DFT results

formula  symmetry  system  method  remark  result
non-crystalline In–Ga–Zn oxide with [In]:[Ga]:[Zn] = 3:1:1  -  O atom (bonded to 2 In and 2 Zn; to 2 In and 1 Zn without the defect; 3.42 Å from the defect) at interstitial H (charge -1; as a hydroxyl; nearest metals Zn at 2.5 Å, Ga at 2.5 Å, Zn at 2.5 Å, In at 2.6 Å and In at 2.8 Å)  LAK on r²SCAN geometries  such values missed their lab check; a learned potential made the glass; it may ionize in a larger cell; metals trap two of the electrons, and in HSE06 such forms are almost never as stable as charge +1; includes a lasting rearrangement of the glass  C_Q (e²qQ/h) of ¹⁷O 3.46 MHz
ilmenite-type DyAlO3  -  stress-free, space group R-3  r²SCAN+rVV10  not checked against measurements; the ilmenite-type cell's phonons weren't tested  smallest unit cell dimension 5.190 Å; intermediate unit-cell length 5.190 Å; longest cell parameter 14.348 Å; volume per formula unit 55.79 Å³; maximum atomic offset with respect to the ideal structure 0.10 Å
TS of the protolysis ZrF4(g) + HCOOH(g) → Zr(HCOO)F3(g) + HF(g)  -  singlet PES  ωB97X-D3(BJ)  -  d(H–F) of the forming bond 0.99 Å; Mayer bond order between the bond-forming H and F atoms 0.79
InGaZnO4  P2/m  Mn on Ga's site, with its cations ordered, net spin 2 μB at charge +2 and 3 μB at charge +1  r2SCAN  one charge would lose its carrier to a band; this method missed its lab check  (+2/+1) level relative to the valence band maximum -0.11 eV; (+2/+1) level's depth below the conduction band minimum 1.90 eV
aqueous cleavage of the Si-O bond of Si(CH(CH3)2)(OH)2-OSiH3 (a cluster model of a low-k film or a silane's monolayer) by HF with H3O⁺  -  3 further explicit waters, etchant at 1 mol/L, its parts already together, a second alternative to the lowest path found, associative path  r²SCAN-D4/SMD//B3LYP-D4  this method missed its lab check; a structure keeps a stray imaginary mode  activation free energy at 25 °C (largest rise from the reactants or any earlier minimum) 74.7 kJ/mol
gas-phase reaction SiH3Br → SiH2Br + H  -  -  a collision-limit estimate on CCSD(T)//PBE0-D3(BJ) with Lindemann falloff  not checked against measurements  log10 of the upper-bound first-order rate constant (s⁻¹) at 300 °C under 100 Pa of N2 -20.5
a-SiO2 functionalized with OH at 4.1 groups/nm²  -  C atom (in CH3; bonded to 3 H, and to O of the surface) of reacted CH2 (turned into CH3 (with H from the slab, on O)), areal coverage of 0.69 per square nanometer  r²SCAN+rVV10  one small patch, and a learned potential made the glass; the surface is metastable, as it has a lower form; other products may be lower  bond length d(C-H) 1.09 Å; adsorbate–substrate bond distance d(C–O) 1.44 Å; vertical distance above the highest heavy atom of the adsorbate-free surface -0.2 Å
Ru(C6H6)(chd) adsorbed on Ru(0001) precovered with 1.3 chd per nm²  -  1.59 nm² cell, chd: 1,3-cyclohexadiene  optB88-vdW//rev-vdW-DF2  the same calculation in rev-vdW-DF2 missed its lab check on clean surfaces; the search may have missed a lower arrangement of the layer  adsorption energy (negative values indicate binding) -1.24 eV; adsorption energy relative to that on the clean surface (positive = destabilized) 0.41 eV
β-Si3N4  P63/m  N on Si's site, charge -1, atom: N with 2 N at 1.34 to 1.37 Å, part of the defect  r²SCAN ΔSCF  such values missed their lab check; less sure, as charge may have moved towards the hole  N 1s XPS chemical shift vs. the mean of all nitrogen sites in the defect-free crystal 2.56 eV; final-state relaxation contribution to the N 1s BE shift from the perfect-lattice N site average -1.15 eV
non-crystalline In–Ga–Zn oxide with [In]:[Ga]:[Zn] = 1:2:1  -  O atom (neighbours Ga at 1.81 Å (which has 4 O), Ga at 1.82 Å (4 O), Zn at 1.98 Å (4 O)), quenched structure 4, no defects, broadening of 1 eV, energy axis shifted so the ZnO peak matches experiment  r²SCAN with a full core hole  such values missed their lab check; a learned potential made the glass  onset energy of the oxygen K-edge NEXAFS spectrum at the 0.25 Mb level 532.84 eV; O K-edge absorption centroid position in the 528–548 eV window 538.84 eV; energy position of peak 1 of 2 in the O K-edge X-ray absorption near-edge structure 537.2 eV; energy of the 2nd of 2 maxima in the oxygen K-edge X-ray absorption spectrum 541.3 eV
an O vacancy near the interface of amorphous HfO2 on amorphous Al2O3  -  0.5 Å into the amorphous HfO2 from interface 2, at a site bonded to 1 Al + 3 Hf  HSE06  one site in one model; this method missed its lab check  Fermi contact coupling of 177Hf at the atom carrying the most spin, charge state -1 15.8 MHz
the aqueous cleavage of the Ge-O bond of GeCl3-OGeH3 (a cluster model of GeO2) by HF  -  3 further explicit waters, etchant at 1 mol/L, associative path  ωB97M-V/C-PCM//B3LYP-D4  this method missed its lab check; the change with temperature is unreliable  log10 of the per-bond transition state theory rate in s⁻¹ at 80 °C in 1 M etchant 4.1
unsupported 6-cation-layer HfO2 (101) slab cleaved from the tetragonal P42/nmc phase  -  indexing cell: 3.6 × 3.6 × 5.2 Å, surfaces: bare, defects per 45 Å² cell: 2 Lu_Hf and 1 V_O, dopant position: second cation layer  r²SCAN on r²SCAN+rVV10 geometries  the same calculation in r2SCAN+rVV10 missed its lab check; the doped film is only metastable; includes the doped film's leaving its phase with the dopants in the middle  segregation energy from the film's middle (negative if favorable) -0.09 eV per Lu
silicon (001) (clean, 2x1 reconstruction)  -  band of the symmetric Si-Cl stretch of Cl bonded to Si (mixed with the Si-Si stretch of SiH bonded to two Cl and Si; one mode per cell) at the reacting site after the step SiH2Cl2(g) → SiHCl2* + H* (at the two atoms of one dimer (bare Si and bare Si)), 2.4 nm² supercell  PBEsol  the product may have lower forms  mean length of the bonds involved in the stretch 2.058 Å
titanium nitride (TiN)  Fm-3m, cubic  isolated 1.8 nm thick (110) slab, 12 monolayers, 300 K, transport along [1-10]  RPBE on rescaled r²SCAN geometries  not checked against measurements; functionals differ widely on its moments  G_ball/W 18.6 G₀/nm; area-specific ballistic conductance G_bal/A 0.795 ×10¹⁵ S/m²; ballistic G/A as a fraction of the bulk value 0.646; relative conductivity σ/σ_bulk (constant-τ approximation, same τ for both) 0.411
3C-CSi  -  K_C  r2SCAN  this charge state isn't settled  Bader charge on K for defect charge state q = +1 0.71 e
wurtzite ZnO alloyed with Be at 50% of the cation sites  -  zero pressure, one Zn24Be24O48 SQS, single-domain state  LDA  not checked against measurements  elastic constant C11 289 GPa; elastic constant C12 140 GPa; elastic constant C13 123 GPa; elastic constant C33 304 GPa; elastic constant C44 69 GPa
alpha′-Ag3In  Pm-3m, cubic  (110)-oriented single crystal, current direction [001], completely diffuse boundary scattering at the surfaces  r²SCAN + a Boltzmann size-effect model  not checked against measurements; its bulk resistivity comes from a calculation that missed its lab check  film resistivity ρ at t = 5 nm, T = 295 K 15.0 μΩ-cm; film resistivity ρ at t = 10 nm, T = 295 K 10.4 μΩ-cm; film resistivity ρ at t = 20 nm, T = 295 K 7.93 μΩ-cm
SiCl4 adsorbed on H-terminated Ge(111), with one H on each top Ge atom  -  undissociated, 0.80 molecules/nm²  ωB97M-V//r²SCAN+rVV10  not checked against measurements  E_ads (negative for stable adsorption) -0.34 eV
a free-standing (101) film of 5 cation layers cut from tetragonal (P42/nmc) HfO2  -  indexed on a 3.6 × 3.6 × 5.2 Å cell, with 4 × (O replaced by NH) on each face per 45 Å² cell  LDA on r²SCAN+rVV10 geometries  not checked against measurements; it may have no barrier to the lower form; only metastable  surface energy σ (mean of both faces, relative to the crystal and free NH3 and H2O at 0 K) 3.0 J m-2; energy with respect to the bulk monoclinic (P21/c) phase and isolated NH3 and H2O molecules at 0 K 943.5 meV per cation; reaction energy relative to the bare film per O replaced by NH, with NH3 consumed and H2O released (negative if favorable) 1.042 eV
hydrogen adatom on the Si-terminated (111) facet of C54-type TiSi2 already carrying 15.4 adsorbed Si atoms per nm²  -  1.82 nm² surface supercell  rev-vdW-DF2  this method missed its lab check on clean surfaces; the surface itself rearranges; the layer rearranges into a lower form than its reference; the layer is metastable; the clean surface's cell may differ in width  adsorption energy relative to that on the clean surface (positive = destabilized) -0.19 eV
a free-standing (111) film of 5 cation layers cut from polar orthorhombic (Pca21) Hf0.5Zr0.5O2  -  polar axis c, Hf and Zr in alternate planes, with 4 H2O taken up on each face and 1 × (H⁺ taken off on the positive face and H⁺ added on the negative face) per 45 Å² cell  one-shot HSE06 on r²SCAN+rVV10 orbitals and geometries  not checked against measurements; some molecules are loosely bound and turn easily; sensitive to the arrangement of H; the k-mesh can miss a band edge  depth of the bulk conduction band minimum below the vacuum level of the positive polar face 0.89 eV; E_vac − E_CBM(bulk) at the negative polar face 0.21 eV
surface reaction Ta(NH)I2(ads) → Ta(HI)NI(ads) on N-terminated ε-TaN(10-11)  -  -  harmonic transition-state theory on RPBE//rev-vdW-DF2  -  log₁₀ of the forward rate constant kf (s⁻¹) at 200 °C -12.7; log₁₀ of the forward rate constant kf (s⁻¹) at 300 °C -8.1; log₁₀ of the forward rate constant kf (s⁻¹) at 400 °C -4.8; log10(k_−1/s⁻¹), reverse step, T = 300 °C 7.4
gaseous Ru(O)H2  -  name: dihydridooxoruthenium  binary-encounter-Bethe (BEB) theory on Hartree-Fock orbitals with an ωB97M-V threshold  not checked against measurements; Hartree-Fock's electronic state may differ from DFT's  electron-impact ionization rate constant (Maxwellian EEDF, Te = 2 eV) 1.5e-16 m³/s; electron-impact ionization rate constant (Maxwellian EEDF, Te = 3 eV) 1.3e-15 m³/s; electron-impact ionization rate constant (Maxwellian EEDF, Te = 5 eV) 8.8e-15 m³/s; electron-impact ionization rate constant (Maxwellian EEDF, Te = 10 eV) 4.7e-14 m³/s
theta-Al2O3  C2/m, monoclinic  V_Al–V_O, charge +2, spin 3/2, on the Al site with 4 O at a mean 1.77 Å and the O site with 3 Al at a mean 1.83 Å, about Cs symmetry, nucleus: O with 2 Al at 1.90 to 1.91 Å, with the most spin  HSE06  the ground state is unsure  spin-up minus spin-down p occupation in the atom's PAW sphere 0.721 electrons
intermetallic CoAl  Pm-3m, cubic  free-standing wire, 0.85 nm across and running along [110],, 20 atoms per unit cell, composition Al10Co10, T = 300 K, transport along the wire axis  PBEsol  not checked against measurements  ballistic conductance at E − EF = -0.2 eV 4.57 G₀; ballistic conductance at E − EF = -0.1 eV 3.94 G₀; ballistic conductance at E − EF = +0.1 eV 5.02 G₀; ballistic conductance at E − EF = +0.2 eV 4.71 G₀
the reaction Ni(Me-amd)* + O* → Ni(CH3NC(CH3)NCH2)* + OH* on Ni(111)  -  Me-amd: N,N'-dimethylacetamidinate  rev-vdW-DF2  this method puts whole depositions too far uphill  reaction energy E_rxn, non-interacting separate adsorbates 0.05 eV
wurtzite OZn  P6_3mc, hexagonal  S_O, neutral charge state  r2SCAN  -  smallest eigenvalue of the on-site force-constant matrix of S 13.3 eV/Å²; intermediate principal on-site spring constant k_mid of sulfur 13.7 eV/Å²; on-site IFC of S (stiffest axis) 13.7 eV/Å²
the gas-phase reaction Zn(C2H5)(hfac) → Zn(hfac) + C2H5  -  hfac: hexafluoroacetylacetonate  optB88-vdW//PBE0-D3(BJ)  not checked against measurements  heat of reaction, ΔH, at 298 K 270.8 kJ/mol
adsorbed (CH3)3CNH2 on Si-terminated tetragonal MoSi2(112)  -  -  rev-vdW-DF2  -  minimum adsorbate–surface N–Si distance 2.01 Å; d_C–C of the adsorbed species 1.53 Å; C–N bond distance in the adsorbate 1.52 Å
amorphous In-Ga-Zn oxide (In:Ga:Zn = 1:1:2)  -  In atom (bonded to 5 O at 2.08 to 2.27 Å), defect-free, quenched sample 3  r2SCAN  such values missed their lab check, which had only other elements; a learned potential made the glass  QCC C_Q for In-115 -105 MHz; η (EFG) 0.73
bond scission of adsorbed CH2 that gives CH* and H* on platinum (111)  -  -  optB88-vdW//rev-vdW-DF2  the same calculation in rev-vdW-DF2 missed its lab check  activation energy from the adsorbed reactant 0.28 eV